DFT results

Crystal  Symmetry  Theory  G-modulus [GPa]  Young modulus [GPa]
Rb6O2Te  P4/mmm  r2SCAN  5  14
Sr2Ga2O5  Pbca  r2SCAN  45  113